Calculated properties

the Al(CH3)F* fragmentation step giving AlF* + CH3* on a RhAl(110) slab with an Al/Rh mixed termination was studied in rev-vdW-DF2, where its TS Al···C distance (bond cleavage) equals 2.64 angstrom, its abs(ν_imag) at the TS, rigid slab equals 155 cm^-1, its q_Bader(ads) at the TS equals 0.33 e and its ZPE correction to Ea,fwd equals -0.03 eV.